| Crystal | Space group | Case | Method | Remark | Result |
|---|---|---|---|---|---|
| β-tellurium dioxide | - | +0.8% [001] uniaxial strain | rev-vdW-DF2 | - | energy relative to the unstrained cell 0.034 meV/atom; uniaxial stress, positive in tension 0.224 GPa |
| monoclinic tungsten trioxide | No. 14 | under biaxial strain of +1% in the (010) plane | SevenNet-l3i5 (machine-learned potential) | doubtful | energy relative to the unstrained cell 1.991 meV/atom; mean in-plane stress, positive in tension 2.540 GPa |